Simulation summary

Formula & Case & Method & Remark & Result \\
\hline
aqueous oxidation of the Si-H bond of Si(NH2)3-H (a cluster model of hydrogen-rich nitride or polysilazane) by H2O2 & multistep oxidation in 1 M etchant with 3 extra explicit solvent waters & r²SCAN-D4/SMD//B3LYP-D4 & this method missed its lab check & Gibbs energy of the fourth intermediate relative to the separated reactants (adduct, 25 °C) -40.4 kJ/mol; Gibbs energy of the fifth transition state relative to the separated reactants (H-O forms, Si-H breaks, O-O breaks and H transfer, 25 °C) -28.4 kJ/mol; Gibbs energy of the product complex relative to the separated reactants (25 °C) -471.8 kJ/mol \\
interstitial C at the coincidence interface of tetragonal WSi2(110) with Si-terminated 3C-SiC(111) & one solute atom per 0.71 nm², matched at 4:9 surface cells, rotated by 0.2°, SiC strained by -1.7% and -2.5% & DFT (PBEsol) & not checked against measurements; an idealized interface, with no sites tried inside the SiC & segregation energy from an interstitial site in bulk WSi2 (negative if bound) (most stable site) -4.01 eV \\
amorphous InGaZnO4 of low density (4.75 g/cm³) & In atom (neighbours O at 2.09, 2.14 and 2.31 Å; nearest metal Ga at 3.15 Å; 3.17 Å from the defect) with the most spin in its sphere at an O vacancy holding one H (charge 0; as H on metal; the missing O was bonded to 2 In and 1 Ga; nearest metals Ga at 1.6 Å, In at 2.3 Å, In at 3.2 Å, Ga at 3.3 Å and In at 3.6 Å) & LAK on r²SCAN geometries & a learned potential made the glass; this form is never the stable one in HSE06 & net s spin on the atom (in its PAW sphere) 0.248 electrons; net p spin on the atom (in its PAW sphere) 0.063 electrons; net d spin on the atom (in its PAW sphere) -0.002 electrons \\
bare tantalum(110) & reaction MoOCl4 → MoCl4* + O*, cell footprint 1.23 nm², gas pressure set to 10 Pa & transition-state theory on optB88-vdW//r²SCAN+rVV10 & r2SCAN+rVV10 missed its lab check on sticking probabilities; a higher saddle may lie on the way; a lower, reacted state exists; with estimated vibrations & log10 of the net rate per site in s⁻¹, ignoring competing reactions (150 °C) 4.2; log10 of the net rate per site in s⁻¹, ignoring competing reactions (250 °C) 4.2; log10 of the net rate per site in s⁻¹, ignoring competing reactions (350 °C) 4.1; log10 of the net rate per site in s⁻¹, ignoring competing reactions (450 °C) 4.1 \\
amorphous In-Ga oxide (In:Ga = 3:1) & O atom (bonded to 3 In and 1 Ga; 2.79 Å from the defect) at interstitial H (charge -1; as H on metal; nearest metals In at 1.8 Å, In at 1.9 Å, Ga at 2.8 Å, Ga at 3.0 Å and Ga at 3.7 Å) & LAK on r²SCAN geometries & such values missed their lab check; a learned potential made the glass; usually not the lowest form at this charge & quadrupole coupling C_Q of ¹⁷O 2.02 MHz \\
Si(OEt)4 adsorbed on bare rutile SnO2(110) & molecularly adsorbed at 0.78 per nm² & rev-vdW-DF2//r²SCAN+rVV10 & not checked against measurements; depends on the slab's thickness; at best metastable, as a reacted form is lower in r2SCAN+rVV10 & adsorption energy (negative if bound) -2.23 eV \\
Si & substitutional B impurity adjacent to an interstitial Co atom, charge 0, spin 1, about C3v symmetry, nucleus: Si with 4 Si at 2.35 to 2.36 Å, 4.54 Å from the atom with the most spin, mean of 3 alike & DD-PBE0 on HSE06 geometries & - & net spin on the atom (in its Voronoi cell) 0.008 electrons \\
second reaction intermediate for Si–N bond cleavage by NH3 in the silicon nitride cluster model Si(NHSiH3)2F-NHSiH3 in aqueous solution & 3 further explicit waters, etchant at 1 mol/L, associative path; at this point: adduct & ωB97M-V/SMD//B3LYP-D4 & - & Si-N Wiberg bond order (bond to the leaving group) 0.41; intrinsic atomic orbital charge on the central Si 1.78 e; intrinsic atomic orbital charge on the leaving N -0.94 e; Si-O Wiberg bond order (new bond) 0.69 \\
Mo(110) surface with a 1/2 ML (2×1) oxygen overlayer in threefold sites & surface Mo atom (bonded to O and 10 Mo, and to Cl of the adsorbate; 1.1 Å below the adsorbate-free surface's top heavy atom; one of 2 alike) beside intact adsorbed AlCl3, adsorbate coverage of 0.89 per nm² & PBEsol ΔSCF on r²SCAN+rVV10 geometries & its lab check passed, but had no case like this; at best metastable, as a reacted form is lower & core-level Mo 3d5/2 binding energy (from the Fermi level, calibrated to one measured line) 227.90 eV; core-level Mo 3d5/2 binding-energy shift (relative to the substrate's own line) 0.01 eV \\
surface dissociation step AlH(CH3)2F* + * → Al(CH3)2F* + H* on Al/Ir-terminated IrAl(110) & - & r²SCAN+rVV10//rev-vdW-DF2 & this method puts whole depositions too far uphill; a bond is so stretched that an adsorbate may be little more than its pieces & reaction energy (each species adsorbed separately) -0.02 eV \\
gas-phase reaction SnMe3(SiCl3) → SnMe3 + SiCl3 & - & r²SCAN-D4//PBE0-D3(BJ) & - & bond dissociation enthalpy at 298 K 266.4 kJ/mol \\
fragmentation of a free AlS molecule into atomic aluminum and the S⁻ anion upon electron capture & - & B2GP-PLYP-D3(BJ)//ωB97X-D3(BJ) & not checked against measurements & thermochemical threshold energy at 0 K 2.14 eV \\
reaction CH3NCH2(a) → CH2NCH2(a) + H(a) on δ-Ni2Si(100), Ni termination, b < a < c axis convention & - & optB88-vdW//rev-vdW-DF2 & the same calculation in rev-vdW-DF2 missed its lab check & activation barrier from the adsorbed reactant 0.79 eV; energy of the transition state relative to the gas-phase reactant -0.73 eV \\
two-atom system of uncharged Kr and Os in free space & lowest electronic state found, head-on collision, vs. center-of-mass energy & scalar-relativistic Hartree-Fock & not checked against measurements; lacks spin-orbit coupling, which matters here & distance of closest approach (at 1 eV) 2.667 Å; distance of closest approach (at 3 eV) 2.182 Å; distance of closest approach (at 10 eV) 1.804 Å; distance of closest approach (at 30 eV) 1.498 Å; distance of closest approach (at 100 eV) 1.192 Å \\
O interstitial in amorphous In-Ga-Zn-O (In:Ga:Zn = 2:3:1) & at a site where it rests at charge 0 as a peroxide ion, with O bonded to Ga at 1.91 Å, In at 2.13 Å, and O bonded to Zn at 2.05 Å, In at 2.25 Å, In at 2.62 Å, Fermi level at the conduction band minimum, against ½O2 & r2SCAN meta-GGA & a learned potential made the glass; not checked against measurements, and a related check on crystals missed; a single hole may be bound too weakly; one site in one model & formation energy (charge -1) 0.07 eV \\
In2O3 (Ia-3) doped on In sites at an atomic ratio Al/(Al + In) = 6.25% (1.9×10²¹ cm⁻³) & charge-neutral periodic doping, site bonded to 6 oxygen atoms, cell fixed to the undoped r2SCAN lattice, dopant site symmetry -3, no spin-orbit interaction & r2SCAN meta-GGA & not checked against measurements; another form is close in energy, and other methods may prefer it & number of free carriers per dopant in the host's bands 0.00 \\